Calculated properties

- 3C-silicon carbide in F-43m, Cr incorporated on the C sublattice, q = +2, 2 unpaired spins, Cr relaxed into an interstitial-vacancy-like geometry: r2SCAN + T-matrix (remark: not checked against measurements; the defect's scattering is probably a little low; a charged defect's resonance can depend on the cell's size; leaves out scattering by the defect's spin or reorientation; rough, as a distortion around the defect is nearly unstable; the force constants are rough) first (lowest) phonon-scattering resonance frequency, from phase shifts, whether sharp or broad 2.9 THz